Simulation summary

amorphous InGaZnO4 of low density (5.24 g/cm³), Zn atom (bonded to 4 O; 3.36 Å from the defect) at an O vacancy (charge +2; the missing O was bonded to 1 Ga and 2 Zn; nearest metals Zn at 2.1 Å, Zn at 3.1 Å, Zn at 3.3 Å, Zn at 3.4 Å and In at 3.4 Å); HSE06 on r2SCAN geometries (remark: such values missed their lab check; a learned potential made the glass; includes a lasting rearrangement of the glass; the sign means little, as η is near 1); ⁶⁷Zn quadrupole coupling constant (C_Q): -26.4 MHz